At the r²SCAN molecular dynamics level, the recoil ejection of SiCl(OH) from the surface of rearranged form of amorphous SiO2 with OH, then modified (added HCl: 1.4 per nm²) (kick along the outward normal to the group SiCl(OH) as a whole, which has 2 Si-O bonds to the surface and whose Si lies 2.65 Å below the highest atom, 1.45 nm² cell at 0 K, one trajectory after a recoil of 17.84 eV, the departing fragment being the kicked atoms with any ligands that hung on them, less any that have broken away) (remark: may be off, as the trajectory didn't conserve energy well; a learned potential made the glass) shows a force pulling the departing fragment back at t = 170.2 fs of 1.29 eV/Å.